a vacuum-separated ZrO₂ (110) slab containing 6 cation planes and constructed from the tetragonal structure (space group P42/nmc) (H₂O adsorbed on both surfaces at 4 per 26 Å² each, indexed to lattice parameters 3.6, 3.6 and 5.2 Å) was studied in PBEsol on r2SCAN+rVV10 geometries (remark: the same calculation in r2SCAN+rVV10 missed its lab check; the bare film is only metastable), where its energy change from the bare film (per H2O taken up, negative if favorable) equals -1.230 eV.
a freestanding (011)-oriented Hf₀.₅Zr₀.₅O₂ thin film 8 cation layers thick, cut from the ferroelectric orthorhombic Pca2_1 phase (c as the polar axis, Hf layers alternating with Zr layers, 37 Å² surface cell with 3 H₂O added to each side and 1 H⁺ removed from the positive side and placed on the negative side) was studied in one-shot HSE06 on r2SCAN+rVV10 orbitals and geometries (remark: not checked against measurements; the bare film is only metastable), where its energy change from the bare film (per cell, taking up H2O, negative if favorable) equals -7.999 eV.